Ti7WC6N2 (Pm, no. 6), lead-on-titanium substitution (site 1 of 7), 1/14 substitution; r²SCAN+rVV10; density of states within about 0.4 eV of the Fermi level: 0.294 states/eV per atom
Ba2IrCu (R3m, no. 160), neutral vacancy on the copper sublattice, simulation box of 28 atoms; optB88-vdW; density of states within about 0.4 eV of the Fermi level: 0.651 states/eV per atom
CaPtAl4 (P2_1/m, no. 11), zinc-on-aluminum substitution (4-fold site), 1/16 substitution; WC; density of states within about 0.4 eV of the Fermi level: 0.333 states/eV per atom
Ca3Au4Sn (R-3m, no. 166), neutral vacancy on the calcium sublattice (14-fold site), simulation box of 32 atoms; rev-vdW-DF2; density of states within about 0.4 eV of the Fermi level: 0.378 states/eV per atom
Ca2MgAu (P4/mmm, no. 123), neutral antisite calcium on the magnesium sublattice, simulation box of 32 atoms; DFT-LDA; density of states within about 0.4 eV of the Fermi level: 0.718 states/eV per atom
CaAg4P2 (Cmmm, no. 65); BEEF-vdW; density of states within about 0.4 eV of the Fermi level: 0.243 states/eV per atom
ScCu2Si2 (I4/mmm, no. 139), titanium-on-scandium substitution, 1/5 substitution; SG4; density of states within about 0.4 eV of the Fermi level: 0.262 states/eV per atom
Ti3Sn (Pm-3m), Na substituting for Sn, 1 in 8; optB88-vdW; density of states within about 0.4 eV of the Fermi level: 1.438 states/eV per atom
BaMg2Ag4 (I4/mmm, no. 139), tin-on-magnesium substitution, 1/8 substitution; r²SCAN+SOC; density of states within about 0.4 eV of the Fermi level: 0.366 states/eV per atom
NbRh (P4/mmm, no. 123); optB88-vdW; density of states within about 0.4 eV of the Fermi level: 0.881 states/eV per atom
Mg6InGa5 (C2/m, no. 12), neutral vacancy on the magnesium sublattice (next to 6 Ga, 2 In and 4 Mg), simulation box of 24 atoms; r²SCAN+D3(BJ)-ATM; density of states within about 0.4 eV of the Fermi level: 0.342 states/eV per atom
CuAl7 (P4/mmm, no. 123); DFT-LDA (remark: doubtful); density of states within about 0.4 eV of the Fermi level: 0.347 states/eV per atom
Ag2ZnSiS2Te2 (Fmm2, no. 42); N12; density of states within about 0.4 eV of the Fermi level: 0.061 states/eV per atom
Ba2ScPbO6 (Fm-3m, no. 225); r²SCAN+rVV10; density of states within about 0.4 eV of the Fermi level: 0.714 states/eV per atom
NbRhPtPd (I-4m2, no. 119), neutral antisite rhodium on the niobium sublattice, simulation box of 32 atoms; HSE06 hybrid DFT; density of states within about 0.4 eV of the Fermi level: 0.502 states/eV per atom
ZrTi2C3 (I4/mmm, no. 139), boron-on-carbon substitution (next to 2 Ti and 4 Zr), 1/15 substitution; BEEF-vdW; density of states within about 0.4 eV of the Fermi level: 0.177 states/eV per atom